Simulation summary

Calculations on HfNbB2 (hafnium niobium boride) [Amm2] with DFT (r2SCAN) yield a colour CIELAB (L*) of 74, a colour CIELAB (a*) of 2, a colour CIELAB (b*) of 6 and a colour CIELAB (C*) of 6.